DFT results

Q: What does HSE06 on r2SCAN geometries give for an O vacancy holding one H (charge 0; as H on metal; the missing O was bonded to 2 Ga and 1 Zn; nearest metals Ga at 1.8 Å, Zn at 2.0 Å, Ga at 2.4 Å, Ga at 2.6 Å and Zn at 3.2 Å) in amorphous oxide of Ga and Zn in the atomic ratio 2:1 (remark: not checked against measurements; a learned potential made the glass; it may ionize in a larger cell; this form is never the stable one in HSE06)?
A: The rms EPR linewidth ΔB_rms (whole pattern, In, Ga and H hyperfine structure) is 99.6 mT, the standard deviation of the complete electron paramagnetic resonance line shape from hyperfine coupling to all indium, gallium and hydrogen nuclei but the single largest contributor is 4.7 mT and the normalized participation ratio of the spin density (~170-atom cell) is 0.035.

Task: estimate the LAK on r2SCAN geometries result for an O vacancy holding one H (charge 0; as H on metal; the missing O was bonded to 4 Zn; nearest metals Zn at 1.8 Å, Zn at 1.9 Å, Zn at 2.1 Å, Zn at 2.4 Å and Zn at 3.6 Å) in amorphous Ga-Zn oxide (Ga:Zn = 1:5) (remark: not checked against measurements; a learned potential made the glass; this form is never the stable one in HSE06).
Answer: rms EPR linewidth ΔB_rms (whole pattern, In, Ga and H hyperfine structure) 1.5 mT, standard deviation of the complete electron paramagnetic resonance line shape from hyperfine coupling to all indium, gallium and hydrogen nuclei but the single largest contributor 1.1 mT and normalized participation ratio of the spin density (~150-atom cell) 0.057

Task: estimate the r2SCAN result for an O vacancy holding one H (charge 0; with one electron trapped on metals) in amorphous oxide of In and Zn in the atomic ratio 1:2 (remark: not checked against measurements; a learned potential made the glass; such forms are almost never the stable ones; most sites may ionize in a larger cell).
Answer: mean overall electron spin resonance rms line width due to In, Ga and H hyperfine structure across 9 sites 184.2 mT, total In, Ga and H hyperfine broadening of the ESR signal (1σ), lowest of 9 sites 6.8 mT, σ of the entire EPR pattern (In, Ga and H hfs), max of 9 sites 548.3 mT and standard deviation (1σ) across 9 sites of the overall rms ESR linewidth from In, Ga and H hyperfine coupling 173.1 mT

Task: estimate the HSE06 on r2SCAN geometries result for an O vacancy with one H 2.3 Å away (charge 0; as H on metal; the missing O was bonded to 2 Ga and 1 Zn; the metals nearest to the vacant site are Ga at 1.6 Å, Zn at 2.6 Å, Ga at 2.9 Å, Zn at 3.4 Å and Ga at 3.4 Å) in amorphous In-Ga-Zn-O (In:Ga:Zn = 2:3:1) (remark: not checked against measurements; a learned potential made the glass; this form is never the stable one in HSE06).
Answer: rms EPR linewidth ΔB_rms (whole pattern, In, Ga and H hyperfine structure) 141.5 mT, standard deviation of the complete electron paramagnetic resonance line shape from hyperfine coupling to all indium, gallium and hydrogen nuclei but the single largest contributor 26.5 mT and normalized participation ratio of the spin density (~170-atom cell) 0.018